Mg2BeCd2Te5 (R3m, #160), (11-20) surface plane, 4.5 Å film
functional: GGA-PBE
ionization potential: 5.8 eV

WMoSe4 (C2/m, #12), two-dimensional (2D) nanosheet, 3 layers
functional: LDA
ionization potential: 5.3 eV